Calculated properties

Task: estimate the HSE06 result for As3 Ga4 In6 P3 Sb4 in C222 (remark: doubtful: it includes the strain energy of another functional's geometry).
Answer: E_mix (ref. In3Ga2As3Sb2 and In3Ga2P3Sb2, both I-4m2) -0.577 meV/atom

Q: What does HSE06 give for As2 Ga2 In3 P1 Sb2 in C2 (remark: doubtful: it includes the strain energy of another functional's geometry)?
A: The E_mix (ref. In3Ga2As3Sb2 and In3Ga2P3Sb2, both I-4m2) is 1.189 meV/atom.